adsorbate-free Rh(111), surface Rh atom (bonded to H and 9 Rh, and to C of the adsorbate; 0.1 Å above the adsorbate-free surface's top heavy atom) beside reacted GaMe3 (split into CH3Ga (on Rh) and 2 × CH3 (on Rh)), coverage 1.01 per nm²; r²SCAN on r²SCAN+rVV10 geometries (remark: other products may be lower); Bader charge of Rh (ground state): 0.03 e; Bader charge of Rh (with the core hole, counting its charge): -0.08 e
Ti3Rh2In3 (space group P-62m), r2SCAN structure; r2SCAN; product ρλ of resistivity and mean free path (constant mean free path, along a): 44.4 ×10⁻¹⁶ Ω m²; product ρλ of resistivity and mean free path (constant mean free path, along c): 15.8 ×10⁻¹⁶ Ω m²; product ρλ of resistivity and mean free path (constant mean free path, from the conductivity's mean over directions): 27.7 ×10⁻¹⁶ Ω m²
Ga replacing one Ni atom at a depth of 3.8 Å in Ni-terminated δ-Ni2Si(100), axes b < a < c, Ga relaxes off the site; RPBE on rescaled rev-vdW-DF2 geometries (remark: the same calculation in rev-vdW-DF2 missed its lab check on pure metals; the clean slab may be magnetic; a host atom moved far off its site); substitution energy (Ga taken from gaseous GaH3 minus 3/2 H2, Ni returned to ferromagnetic solid Ni): 0.15 eV
the aqueous cleavage of the Ge-Si bond of Ge(SiH3)(OH)2-SiH3 (a cluster model of SiGe) by F⁻, 1 further explicit water, etchant at 1 mol/L, associative path; DLPNO-CCSD(T)/CBS//B3LYP-D4 plus ωB97M-V/SMD solvation (remark: this method missed its lab check; with so few waters the separated reactants lie too high, so the etchant seems too reactive); Gibbs energy of the product complex relative to the separated reactants (25 °C): -8.5 kJ/mol
gaseous NbH2, name: niobium dihydride; ωB97M-V//ωB97X-D3(BJ) (remark: not a one-electron transition, so may not be a spectrum's first strong band); change in the cation's energy on relaxing from the neutral's geometry (the cation is rearranged): -0.62 eV
gas-phase reaction SnH3(NMe2) → SnH4 + MeN=CH2; ωB97M-V//PBE0-D3(BJ) (remark: not checked against measurements); reaction enthalpy at 298 K: 77.0 kJ/mol; Gibbs energy of reaction at 298 K and 1 bar: 36 kJ/mol; Gibbs energy of reaction at 500 K and 1 bar: 7 kJ/mol; Gibbs energy of reaction at 700 K and 1 bar: -20 kJ/mol
low quartz (SiO2), B replacing Si neighboring an O monovacancy (B_Si–V_O), in its lowest form at each charge; r2SCAN (remark: the pair may not be bound; not checked against measurements); lowest principal value of the elastic dipole (positive if it expands the crystal) (charge -1, Fermi level at the valence band top): -13.2 eV; middle principal value of the elastic dipole (positive if it expands the crystal) (charge -1, Fermi level at the valence band top): -2.7 eV; highest principal value of the elastic dipole (positive if it expands the crystal) (charge -1, Fermi level at the valence band top): 0.3 eV
Gd/Nb-codoped ZrO2 in the antipolar Pbca phase, 6.25 cation% Gd and 6.25 cation% Nb, stress-free, one quasi-random Zr28Gd2Nb2O64 cell; LDA (remark: not checked against measurements); energy relative to the polar Pca21 phase: -12.8 meV per formula unit